Computed values

* La2AlTe [R-3m]: LAK average DOS within approximately ±0.2 eV of the Fermi level 0.467 states/eV per atom, mean Fermi velocity ⟨vF⟩ 4.696 10⁵ m/s